Computed values

DD-PBE0 on HSE06 geometries gives the titanium-gallium pair (Ti$_\text{Al}$–Ga$_\text{Al}$) in wurtzite aluminium nitride (charge 0, spin 1/2, about C1 symmetry, nucleus: Al with 4 N at 1.87 to 1.90 Å, 3.15 Å from the atom with the most spin) (remark: the isotropic part lacks core polarization) an isotropic hyperfine parameter a for ²⁷Al of 13.4 MHz and a ²⁷Al anisotropic hyperfine constant b (A∥ = a + 2b) of 1.16 MHz.
r²SCAN on HSE06 geometries gives the copper-carbon pair (Cu$_\text{i}$–C$_\text{O}$) in α-aluminum(III) oxide (charge +1, spin 1, about C1 symmetry, nucleus: Al with 5 O at 1.84 to 2.04 Å and 1 C at 2.02 Å, 2.02 Å from the atom with the most spin) (remark: the isotropic part lacks core polarization) an isotropic hyperfine parameter a for ²⁷Al of 17.6 MHz and a ²⁷Al anisotropic hyperfine constant b (A∥ = a + 2b) of 2.96 MHz.